Simulation summary

HfTiMoPd in P4mm, (110) surface, 6.8 Å film by GGA-PBEsol → vacuum work function 4.34 eV
TiRhCuSn in F-43m, #216, (110) face, 6.6 Å film by r²SCAN → surface energy per unit area 1.48 J/m2
GaAl5As4Sb2 in P2, neutral Ga interstitial, 24-atom cell, from the pure elements by AM05 (remark: doubtful: it includes the strain energy of another functional's geometry) → defect formation enthalpy ΔH_f 1.90 eV
Ca₂Ti₂SnO₈ in C2/m, #12, (100) face, 10.4 Å film by GGA-PBEsol → surface energy per unit area 0.99 J/m2
SiSn in P2/m, #10, V_Si⁰ defect (site 3 of 3), 24-atom cell, Sn-rich by r²SCAN → defect formation enthalpy ΔH_f 0.66 eV
Au₅Cu, (010)-oriented slab, about 8 Å thick ({11-20} on the underlying hexagonal axes) by HISS → electronic density of states near the Fermi level (within about 0.2 eV) 0.267 states/eV per atom
monazite-type lanthanum chromate(V), N_O defect (site 1 of 4), 1 in 16 by r2SCAN+rVV10 → net spin magnetization integrated over the cell 3 μB, maximum local spin moment 0.807 μB
Zr₃Pt₃ZnAl₂, (010)-oriented slab, about 12 Å thick ({10-10} on the underlying hexagonal axes), with Ni for the outermost Pt by GGA-PBEsol → electronic density of states near the Fermi level (within about 0.2 eV) 0.790 states/eV per atom
CaCuO2 in P4/mmm, P substituting for O, 1 in 16 by GGA-PBEsol → substitution energy E_sub 5.50 eV
CrZrCN in R3m, #160, (11-20) face, 7.9 Å film by r²SCAN (remark: not the ground state; doubtful: it includes the strain energy of another functional's geometry) → surface energy per unit area 3.31 J/m2
ZrVAg in P4/nmm, #129, W_V defect, 1 in 8 by r2SCAN-L → electronic density of states near the Fermi level (within about 0.4 eV) 0.886 states/eV per atom
HgZn2Te3 in Cc, (010) surface, 19.8 Å film by HSEsol → IP 5.55 eV